Computed values

The band of the rock of CH3 bonded to Si (the highest in wavenumber of 3 such; 3 modes per cell) at the reacting site before the step O-SiMe3* + HfCl4 → O-HfCl3* + SiMe3Cl (earlier: SiMe3(NMe2) binds at O-H and loses NMe2 as HNMe2) on SiO$_2$(101) (α-cristobalite, 4.9 single silanols/nm²) (simulation cell of 1.6 nm²) was studied in r²SCAN+rVV10 (remark: not checked against measurements), where its infrared intensity (per cell, field normal to the surface) equals 25 km/mol.
The band of the bend of CH bonded to two C and Hf (the 5th highest in wavenumber of 5 such; 5 modes per cell) at the reacting site after the step N-H* + Hf(MeCp)2Me(OMe) → N-Hf(MeCp)2(OMe)* + CH4 on β-Si$_3$N$_4$(0001) covered with NH$_2$ (6.0 nm⁻²) and NH (6.0 nm⁻²) (simulation cell of 1.5 nm²) was studied in rev-vdW-DF2 (remark: not checked against measurements; the product may have lower forms), where its infrared intensity (per cell, field normal to the surface) equals 23 km/mol.
The band of the bend of OH bonded to Ga (mixed with the bend of OH bonded to Ga and In; bend of OH bonded to two Zn; one mode per cell) at the reacting site after the step O-AlCl2* + H2O → O-AlCl(OH)* + HCl (earlier: AlCl3 monomer binds at O-H and loses Cl as HCl) on a-InGaZnO$_4$ terminated by OH at an areal density of 6.9 nm⁻² (simulation cell of 1.2 nm²) was studied in DFT (PBEsol) (remark: not checked against measurements; one small patch, and a learned potential made the glass; the product may have lower forms), where its infrared intensity (per cell, field normal to the surface) equals 12 km/mol.
The band of the Si-Si stretch of SiH2 bonded to two Si (mixed with the Si-Si stretch of SiH3 bonded to Si; one mode per cell) at the reacting site before the step Si2H5* → SiH* + SiH4(g) (at two bonded surface atoms (Si-Si2H5 and Si-H)) on Si(110) surface with all other sites capped by H (simulation cell of 1.3 nm²) was studied in rev-vdW-DF2 (remark: not checked against measurements; less sure, as it couples to atoms that were held), where its infrared intensity (per cell, field normal to the surface) equals 0.0 km/mol.
Within r²SCAN+rVV10, the band of the antisymmetric deformation of CH3 bonded to Si (mixed with the antisymmetric deformation of CH3 bonded to Ru and Si; 2 modes per cell) at the reacting site before the step SiMe3* → SiMe2* + Me* (earlier: SiMe3(NMe2) dissociates at its bond to NMe2) on pristine Ru(0001) slab (simulation cell of 1.0 nm²) (remark: not checked against measurements) is found to have an infrared intensity (per cell, field normal to the surface) of 0.2 km/mol.
The band of the Mo-C stretch of C bonded to three Mo and O (one mode per cell) at the reacting site after the step Ru(dmbd)(CO)3 → Ru(dmbd)(CO)2* + CO* (dmbd = 2,3-dimethylbutadiene) on bare Mo(110) (1.1 nm² cell) was studied in DFT (PBEsol) (remark: not checked against measurements; the product may have lower forms), where its infrared intensity (per cell, field normal to the surface) equals 0.5 km/mol.
Within rev-vdW-DF2, the band of the umbrella of CH3 bonded to N (mixed with the antisymmetric deformation of CH3 bonded to Si; 4 modes per cell) at the reacting site after the step SiMe2(NMe2)2 → SiMe2(NMe2)* + NMe2* on adsorbate-free (-111) face of monoclinic-phase HfO$_2$ (simulation cell of 1.3 nm²) (remark: not checked against measurements; the product may have lower forms) is found to have an infrared intensity (per cell, field normal to the surface) of 1.3 km/mol.